First-principles data

NbPt2, thin (110)-oriented layer, about 10 Å thick, with Ti for the outermost Nb | r²SCAN | D(E) averaged from about 0.2 eV below to about 0.2 eV above EF 0.512 states/eV per atom
RhZn2Ga (P21/m), (010) surface, 6.2 Å film | TM | D(E) averaged from about 0.2 eV below to about 0.2 eV above EF 0.528 states/eV per atom
CaRh2Al2 (P4/nmm), (100) surface, 4.3 Å film | TASK | D(E) averaged from about 0.2 eV below to about 0.2 eV above EF 0.539 states/eV per atom
(0001)-oriented Hf3ZrIn3 surface (P6_3/m), 10.0 Å film | HSE | D(E) averaged from about 0.2 eV below to about 0.2 eV above EF 0.696 states/eV per atom